r2SCAN+U+rVV10 gives Ni(UO2)2(AsO4)2·12H2O (space group P-1) an E_VBM − E_VBM(opposite spin) of 0.22 eV and an opposite-spin CBM relative to the overall CBM of 0.00 eV.
r2SCAN+U gives colquiriite-type CrCaLiF6 an E_VBM − E_VBM(opposite spin) of 2.32 eV and an opposite-spin CBM relative to the overall CBM of 0.81 eV.
r2SCAN+U+rVV10 predicts that CrMnKCl5 (space group C2/c) has an E_VBM − E_VBM(opposite spin) of 1.45 eV and an opposite-spin CBM relative to the overall CBM of 1.86 eV.
r2SCAN+U predicts that V2Li3O4F2 (space group P21/m) has an E_VBM − E_VBM(opposite spin) of 2.48 eV and an opposite-spin CBM relative to the overall CBM of 0.70 eV.
r2SCAN+U predicts that CrP2O7 (space group C2/c) has an E_VBM − E_VBM(opposite spin) of 0.44 eV and an opposite-spin CBM relative to the overall CBM of 2.20 eV.
r2SCAN+U predicts that La2NiInO6 (space group P21/c) has an E_VBM − E_VBM(opposite spin) of 0.72 eV and an opposite-spin CBM relative to the overall CBM of 1.55 eV.
r2SCAN+U predicts that Sr5Ca3Mn5Ti3O24 (space group P1) has an E_VBM − E_VBM(opposite spin) of 0.02 eV and an opposite-spin CBM relative to the overall CBM of 0.00 eV.
r2SCAN+U gives FeSb3(PO4)6 (space group R3) an E_VBM − E_VBM(opposite spin) of 0.13 eV and an opposite-spin CBM relative to the overall CBM of 0.21 eV.
r2SCAN+U+rVV10 predicts that Rb3LiCr2Br9 (space group P-3m1) has an E_VBM − E_VBM(opposite spin) of 1.10 eV and an opposite-spin CBM relative to the overall CBM of 2.38 eV.
r2SCAN+rVV10 predicts that PaRb2Br4Cl2 (space group C2/m) has an E_VBM − E_VBM(opposite spin) of 2.49 eV and an opposite-spin CBM relative to the overall CBM of 0.45 eV.
r2SCAN+U gives SrCuSe2O8 (space group P-1) an E_VBM − E_VBM(opposite spin) of 0.24 eV and an opposite-spin CBM relative to the overall CBM of 1.38 eV.
r2SCAN+rVV10 gives Tl2PaBr6 (space group P21/c) an E_VBM − E_VBM(opposite spin) of 2.01 eV and an opposite-spin CBM relative to the overall CBM of 0.43 eV.